DFT results

- NiMo$_2$Ti$_3$ (space group P4/mmm), Ta$_{Mo}$, substituted fraction x = 1/8: DFT-PBEsol density of states within about 0.4 eV of the Fermi level 1.082 states/eV per atom
- SnYLa$_2$ (space group P4/mmm): HISS density of states within about 0.4 eV of the Fermi level 0.946 states/eV per atom
- Ir$_3$Nb$_2$Mg (space group P4/mmm), Nb$_{Mg}^{0}$, 24-atom host supercell: r2SCAN+SOC density of states within about 0.4 eV of the Fermi level 0.679 states/eV per atom
- GaPd$_7$Ca$_2$P$_3$ (space group I$\bar{4}$m2), Ca$_{Pd}^{0}$ (site 3 of 4), 26-atom host supercell: DFT-PBEsol density of states within about 0.4 eV of the Fermi level 0.403 states/eV per atom